## zircon-type hafnium orthosilicate, lanthanum-aluminum pair (La_Hf–Al_Si), charge -1, spin 1/2, about C1 symmetry, nucleus: O with 1 Si at 1.64 Å and 2 Hf at 2.13 to 2.27 Å, 2.59 Å from the atom with the most spin
hybrid DFT (HSE06) results
p-orbital spin population in the atom's PAW sphere: 0.019 electrons

## GaN(0001) with every outermost Ga singly capped (OH:H2O = 3:1), after adsorptive uptake of 5.7 HF nm⁻², removal of one surface atom as GaF3(g), in-plane supercell area: 1.05 nm2
rev-vdW-DF2//r²SCAN+rVV10 results
remark: not checked against measurements; a rebuilt layer, which a real surface needn't reach; an upper bound; the polar slab has an unscreened field; the starting surface has a lower form
lowest removal energy found among the sites, with any ligands supplied by the surface: 2.84 eV

## monoclinic HfO2 in P21/c, N on O's site next to Sn on Hf's site, in its lowest form at each charge
DFT (r2SCAN) results
remark: the supercell may bias an open shell's anisotropy; not checked against measurements
change in formation energy per unit tensile biaxial strain in the (001) plane for charge state +2 with the Fermi level at the valence band maximum: -17 meV/%
formation energy change per unit tensile strain under [100] uniaxial stress, q = +2, EF at the valence band maximum: 24 meV/%

## gaseous PCl2(NiPr2), name: dichloro(diisopropylamino)phosphine
ωB97M-V//ωB97X-D3(BJ) results
P(3p) character of the attached electron's orbital at the anion's equilibrium geometry: 68 %
Cl(3p) character of the attached electron's orbital at the anion's equilibrium geometry: 24 %
r_rms of the extra electron's orbital in the relaxed anion: 1.9 Å

## hexagonal hafnium metal in No. 194, silicon hopping between interstitial positions
optB86b-vdW on r²SCAN geometries results
remark: the same calculation in r2SCAN missed its lab check
highest saddle-point energy relative to the substitutional solute: 2.48 eV

## Ru substituting for Cu at the Σ5 (310)[001] symmetric tilt grain boundary in θ-CuAl2, 1.1 at/nm² of solute
LAK + Landauer transport results
remark: the same calculation in r2SCAN missed its lab check on pure metals' clean boundaries; may include another fault beside the boundary; the solute hardly binds there; the solute's site lies off the boundary plane; may not be converged
additional specific resistance due to the solute: 0.094 fΩ m²
areal resistance: 0.618 fΩ m²
mean electron reflection probability: 36.0 %
G/A (Landauer): 0.5821 ×10¹⁵ S/m²

## TiCl4* → TiCl3* + Cl* on Al3Ti(110), Al-terminated, 7.1 CH3 nm⁻² precoverage, periodic surface cell of 1.4 square nanometres
rev-vdW-DF2 results
remark: this method missed its lab check on clean surfaces' barriers; the layer has a lower arrangement that the search missed; the surface itself rearranges; the layer rearranges into a higher form than its reference, and a lower one may exist; the search may have missed a lower arrangement of the layer; the layer is metastable; getting through the layer probably has a higher barrier; only an estimate, as no saddle converged; it binds differently on the clean surface
transition-state energy relative to that on the clean surface, both referenced to the gas phase: 1.66 eV

## hydroxylated (0001) surface of α-quartz SiO2 (geminal silanols, 9.7 OH/nm²), ordered monolayer of the silanetriol C11H27NO3Si (O-H* + R-Si(OH)3 → O-Si(OH)2R* + H2O, R = 11-aminoundecyl), packing density 4.87 molecules/nm², 1 per supercell
BEEF-vdW on rev-vdW-DF2 geometries results
remark: not checked against measurements; the silanes aren't cross-linked; includes a rearrangement of the surface
ΔE_rxn per molecule (vs uncoated surface + gas, negative if favourable): -0.73 eV

## wurtzite-structure GaN containing 12.5 at.% zinc and 12.5 at.% tin relative to total cations, fully relaxed, one Ga36Zn6Sn6N48 SQS, uniform switching through the layered hexagonal (P6_3/mmc) structure
r²SCAN+rVV10 results
remark: this method missed its lab check; real films switch at far lower fields
theoretical intrinsic coercivity from the steepest slope of the polarization-reversal path, forward: 32.5 MV/cm
intrinsic Ec from the steepest slope of the path (backward): 32.3 MV/cm

## cubic carbon in No. 227, Ge substituting for C at the Lomer dislocation, Burgers vector 1/2⟨110⟩, line along ⟨110⟩, glide plane (001), core structure: 5/7 ring, one defect per 10.1 Å of line
HSE06 on r²SCAN geometries results
remark: the same calculation in r2SCAN missed its lab check in Si; the crystal between the cell's cores is strongly sheared
segregation energy to the dislocation for charge state 0, sign chosen so that positive means attraction: 5.60 eV

## amorphous multicomponent oxide with In, Ga and Zn cations in a mole ratio of 3:2:1, Ga atom (bonded to 4 O; to 5 O without the defect; 2.39 Å from the defect) at an O vacancy (charge 0; the missing O was bonded to 3 In and 1 Ga; nearest metals In at 1.9 Å, In at 2.1 Å, In at 2.4 Å, Ga at 2.4 Å and Ga at 3.7 Å)
DFT (r2SCAN) results
remark: such values missed their lab check; a learned potential made the glass; it may ionize in a larger cell
⁷¹Ga quadrupole coupling C_Q (eQV_zz/h): 20.7 MHz
electric-field-gradient (EFG) asymmetry η: 0.47

## Si/Ti-codoped ZrO2 in the antipolar Pbca phase, 3.12 cation% Si and 3.12 cation% Ti, zero stress, one Zr30SiTiO64 special quasirandom structure (SQS)
DFT-PBEsol results
remark: not checked against measurements
shortest pseudocubic lattice parameter: 5.002 Å
intermediate pseudocubic lattice constant: 5.062 Å
largest pseudocubic lattice parameter: 5.221 Å

## intermediate of the gas-phase silylation Rh(Me-amd)(CO)2 + Si2H6 → Rh(SiH3)(CO)2 + SiH3N(C(CH3)(NCH3))(CH3), singlet, whose only reacting bonds are the old Rh-N and the new Rh-Si; Me-amd: N,N'-dimethylacetamidinate
PW6B95-D3(BJ)//ωB97X-D3(BJ) results
remark: not checked against measurements
enthalpy change from the free reactants at 298 K: -53.7 kJ/mol

## amorphous multicomponent oxide with In, Ga and Zn cations in a mole ratio of 1:4:1, Zn atom (neighbours O at 1.92, 1.96 and 2.05 Å; H at 1.83 Å; nearest metal Ga at 2.61 Å; 1.83 Å from the defect) at an O vacancy holding one H (charge -1; as H on metal; the missing O was bonded to 1 In, 1 Ga and 2 Zn; nearest metals Zn at 1.9 Å, Zn at 2.0 Å, Ga at 2.2 Å, In at 2.2 Å and Ga at 3.4 Å)
r²SCAN ΔSCF results
remark: not checked against measurements; a learned potential made the glass; metals trap two of the electrons, and in HSE06 such forms are almost never as stable as charge +1; includes a lasting rearrangement of the glass; without the cell's charged background, about 0.2 eV higher per unit of positive charge
Zn 2p XPS binding energy shift vs. the mean over Zn atoms in the defect-free film: 0.28 eV

## the gas-phase reaction InMe3 + HF → InMe2F + CH4
transition-state theory on CCSD(T)//PBE0-D3(BJ) results
remark: not checked against measurements; the barrier from the reactants' complex may be much higher
log10 of the pseudo-first-order rate constant in s⁻¹ at 100 Pa of co-reactant and 200 °C: 1.7
log10 of the pseudo-first-order rate constant in s⁻¹ at 100 Pa of co-reactant and 300 °C: 1.9
log10 of the pseudo-first-order rate constant in s⁻¹ at 100 Pa of co-reactant and 400 °C: 2.1

## amorphous Ga-Zn oxide (Ga:Zn = 1:1), Ga atom (bonded to 4 O; to 5 O without the defect; 1.91 Å from the defect) at an O vacancy (charge 0; the missing O was bonded to 1 Ga and 3 Zn; nearest metals Zn at 1.5 Å, Zn at 1.6 Å, Zn at 1.9 Å, Ga at 1.9 Å and Zn at 3.7 Å)
LAK on r²SCAN geometries results
remark: such values missed their lab check; a learned potential made the glass
⁷¹Ga quadrupole coupling C_Q (eQV_zz/h): 14.6 MHz

## gaseous RuH(iPr-amd)(CO)2, name: dicarbonyl(N,N'-diisopropylacetamidinato)hydridoruthenium
binary-encounter-Bethe (BEB) theory on Hartree-Fock orbitals with an ωB97M-V threshold results
remark: not checked against measurements
peak electron-impact total ionization cross section (TICS): 34.2 Å²
position of the maximum in the electron ionisation cross-section: 81 eV

## bare (111)-oriented Ir, band of the scissor of CH2 bonded to C and Ir (one mode per cell) at the reacting site after the step ZnEt2 → ZnEt* + Et*, slab model with a cell area of 1.0 nm²
r²SCAN+rVV10 results
remark: such values missed their lab check in r2SCAN+rVV10; noisy force constants; the product may have lower forms
band position (harmonic approximation): 1425 cm-1

## SiF3-NHSiH3 + H3PO4 reaction in water (Si–N bond breaking, silicon nitride cluster model), with 2 extra explicit water molecules and 1 M etchant, via an associative route
LC-ωPBE-D3(BJ)/SMD//B3LYP-D4 results
remark: this method missed its lab check; rough, as its top isn't a saddle; ωB97M-V's Si-N barriers are far below those from measured etch rates
Gibbs free energy of activation ΔG‡ at 25 °C for the greatest climb from the reactants or any previously reached minimum (whether or not on the path): 53.1 kJ/mol
common logarithm of the transition-state theory (TST) rate per bond per second in 1 molar etchant at 25 °C: 3.5

## bare (110)-oriented Mo, band of the symmetric stretch of H bonded to B and Mo (mixed with the antisymmetric stretch of H bonded to B and Mo; the highest in wavenumber of 3 such; one mode per cell) at the reacting site after the step BH3 → BH2* + H*, slab model with a cell area of 1.1 nm²
DFT-PBEsol results
remark: such values missed their lab check in r2SCAN+rVV10; the product may have lower forms
band position (harmonic approximation): 2243 cm-1

## Al0.75Sc0.25N in the layered hexagonal phase constrained to stay flat, with As replacing 4.17% of the anions, zero stress, one Al36Sc12N46As2 special quasirandom structure (SQS)
DFT-PBEsol results
remark: not checked against measurements
a-axis lattice constant: 3.430 Å
c: 4.341 Å

## amorphous-phase Al2O3, θ(F) = 7.2 nm⁻², ligand transfer F* + Al(C2H5)3 → C2H5* + AlF(C2H5)2, which hands C2H5 to a top Al atom (originally bonded to 2 O and 2 F), in-plane supercell area: 1.11 nm2
HSE06-D3(BJ)//r²SCAN+rVV10 results
remark: r2SCAN+rVV10 missed its lab check on barriers; a higher saddle may lie on the way; a more strongly bound state lies off this path; one patch of a glass that a learned potential made; the surface is metastable, as it has a lower form
effective barrier including desorption, defined as the largest rise from any state to a later state: 1.54 eV

## tetragonal tantalum monoarsenide in No. 109, free-standing (001) slab, 1.17 nm thick,, 8-atomic-layer asymmetric slab, ordered O adsorption on the Ta-terminated top side at 8.4 × 10¹⁴ atoms/cm², 300 K, conduction along the low-conductance in-plane <100> axis
DFT (r2SCAN) results
remark: not checked against measurements; for the clean film: a lower magnetic state may have been missed; for the clean film: magnetic here, unlike the bulk, perhaps spuriously
ballistic conductance normalized to the clean-film value in the same crystallographic direction: 1.27

## an O vacancy with added 2 Cl near the interface of SiO2 on Si(001) (model 2), 0.8 Å into the Si from interface 1
TASK results
remark: one site in one model; a metastable level in HSE06; the passivant doesn't stay bonded at the defect; the same calculation in HSE06 missed its lab check
(-1/-2) charge transition level above the Si VBM: 0.60 eV

## cubic hafnium mononitride in No. 225, free-standing (111) slab, 1.17 nm thick,, 9 atomic layers, symmetric Hf termination
PBEsol on rescaled r²SCAN geometries results
remark: functionals differ widely on its moments; another spin state competes
largest atomic moment, m_max: 0.00 Bohr magnetons

## antiferrodistortive strontium titanium oxide, vacancy-aluminum pair (Vac_O–Al_Ti), charge +2, spin 1/2, on the O site with 4 Sr and 2 Ti at a mean 2.49 Å, about C1 symmetry, nucleus: Sr with 12 O at 2.65 to 2.91 Å, 2.79 Å from the atom with the most spin
PBEsol on HSE06 geometries results
remark: some of the distortion may be the host's own
⁸⁷Sr quadrupole coupling e²Qq/h: -12.7 MHz
atomic spin population (Voronoi partitioning): -0.003 electrons

## Hf diffusion along the (10-11)[1-210] symmetric tilt grain boundary in hcp Ru
DFT-PBEsol results
remark: the same calculation in r2SCAN missed its lab check
solute segregation energy from the preferred site in bulk ruthenium (negative for binding): -0.56 eV

## SiH3SiHSiH3–H bond-breaking step Si3H8* → SiH3SiHSiH3* + H* on Si-terminated t-WSi2(112) with 9.6 CO nm⁻² preadsorbed, periodic surface cell of 1.24 square nanometres
harmonic transition-state theory on r²SCAN+rVV10//rev-vdW-DF2 results
remark: the same calculation in rev-vdW-DF2 missed its lab check on clean surfaces' barriers; the surface itself rearranges; the layer rearranges into a lower form than its reference; the layer has a lower arrangement that the search missed; counts from the reactant's rearranged layer; the top may be too high, as its layer is in a higher form than the reactant's; the search may have missed a lower arrangement of the layer; may include a further rebuilding of the surface; the layer is metastable
log₁₀ of the forward rate constant kf (s⁻¹) at 200 °C: -14.4
log₁₀ of the forward rate constant kf (s⁻¹) at 300 °C: -9.8
log₁₀ of the forward rate constant kf (s⁻¹) at 400 °C: -6.6

## gas-phase dissociative ionization e⁻ + CrCp(CO)(NO) → CrCp(NO)⁺ + CO + 2 e⁻
B2GP-PLYP-D3(BJ)//ωB97X-D3(BJ) results
remark: not checked against measurements; a ground state's spin is unsure
thermodynamic energy threshold E_thr at 0 K: 7.94 eV

## AlF2 adsorbed on an aluminum-terminated Al3Ta(110) slab precovered with 8.6 carbon atoms per nm², periodic surface cell of 1.4 square nanometres
rev-vdW-DF2 results
remark: this method missed its lab check on clean surfaces; the surface itself rearranges; the layer rearranges into a lower form than its reference; the layer has a lower arrangement that the search missed; may include a further rebuilding of the surface
formation energy E_f with respect to solid aluminum and gaseous HF and H2: -4.54 eV

## In-Zn-O in the amorphous phase (In:Zn at. ratio 2:1), In atom (bonded to 6 O at 2.09 to 2.35 Å), defect-free quenched configuration #5
DFT (r2SCAN) results
remark: such values missed their lab check, which had only other elements; a learned potential made the glass
quadrupole coupling constant C_Q of ¹¹⁵In: 158 MHz
electric-field-gradient (EFG) asymmetry η: 0.88

## Ge(100)(2×1) with two Br atoms per dimer (one on each Ge), etch step (*Ge)GeBr3 → *GeBr + GeBr2(g) (GeBr2 leaving; once the site has reacted with 2 Br2), lateral cell size: 1.28 nm²
r²SCAN+rVV10 results
remark: this method missed its lab check on barriers; a state is metallic, and so sensitive to the k-mesh; includes the strain of a crowded layer; may include the relief of strain in an etched pit; other bonds change too; the group first parts from its back bond; the path was followed in a higher electronic state
reverse barrier height (from an intermediate state): 1.11 eV